DFT results

O vacancy near the interface of SiO<sub>2</sub> on the polar faces of 4H-SiC, SiO<sub>2</sub>/4H-SiC interface #2 (C-face, (000-1)), 2.5 Å on the amorphous SiO<sub>2</sub> side, bonded to 2 Si / HSE06 (remark: one site in one model; one charge is only metastable; this method missed its lab check) / vertical transition level for charge -2 to -1 above the VBM of 4H-SiC: 2.90 eV / Franck-Condon shift in the final state of the -2 → -1 charge transition: 1.20 eV / mass-weighted atomic displacement on charge capture or emission, ΔQ (-1/-2): 3.4 amu^½ Å